First-principles data

gaseous MnF / ωB97M(2)//PBE0-D3(BJ) / energy of the broken-symmetry quintet relative to the septet 51.4 kJ/mol